formula  symmetry  method  formation energy [eV per atom]
Ag8SbP2  #12  PET-MAD-S 1.6 (machine-learned potential)  0.13
Cs4Sn2Br3ClI4  C2/m  r2SCAN  -1.57